CrO$_3$ (#40), +3% [100] uniaxial strain by r2SCAN+D3(BJ) (remark: doubtful) => electron effective mass 4.53 m_0
Ag2TaNbO6 (R3), +1.5% biaxial strain in the (0001) plane by PBE (remark: doubtful) => electron effective mass 0.80 m_0